DFT results

r2SCAN predicts that Cl replacing W at the (103)[010] STGB in C11b WSi$_2$ (most stable site, one solute atom per 1.00 nm²) has a shortest Cl-Si distance from the solute of 2.14 Å, a Bader charge of the Cl solute of -1.10 e and a Voronoi volume of the Cl solute of 14.3 Å³.

r2SCAN gives Cl substituting for Co at the Σ9 (221)[1-10] symmetric tilt grain boundary in fluorite CoSi2 (most stable site, one solute atom per 1.27 nm²) a shortest Cl-Si distance from the solute of 2.32 Å, a shortest Cl-Co distance from the solute of 3.03 Å, a Bader charge of the Cl solute of -0.88 e and a Voronoi volume of the Cl solute of 16.5 Å³.

r2SCAN gives Cl substituting for Si at the coincidence interface of Si-terminated CoSi2(111) with N-terminated wurtzite AlN(000-1) (most stable site, one solute atom per 1.10 nm², matched at 9:13 surface cells, rotated by 13.9°, AlN strained by 0.7% and 0.7%) (remark: an idealized interface, with no sites tried inside the AlN; may not be fully relaxed) a shortest Cl-Si distance from the solute of 2.22 Å, a shortest Cl-Co distance from the solute of 2.22 Å, a shortest Cl-Al distance from the solute of 2.94 Å, a shortest Cl-N distance from the solute of 2.99 Å, a Bader charge of the Cl solute of -0.76 e and a Voronoi volume of the Cl solute of 16.2 Å³.